Computed values

formula; space group; theory; formation energy [eV/atom]
VSiC2; P3m1; DFT-r2SCAN; -0.13
Al4AsSb3; Amm2; PET-OMAD-S (machine-learned potential); -0.17
V2SnMgO8; Amm2; DFT-PBE; -1.96
NbHfCN; P3m1; DFT-PBE; -0.73